Computed values

Crystal, Symmetry, Case, Functional, Remark, Shortest In–P bond at the P dislocation core [Å], Longest In–P bond length in the P dislocation core [Å], d(P-P) at the P core [Å]
InP (indium monophosphide), F-43m, "full 60° dislocation, Burgers vector 1/2⟨110⟩, line along ⟨110⟩, glide plane (111), core structure: glide set, with a 5/7 ring and a single period, dipole array with cores 20 Å apart", DFT (r2SCAN), not checked against measurements, 2.49, 2.72, 2.21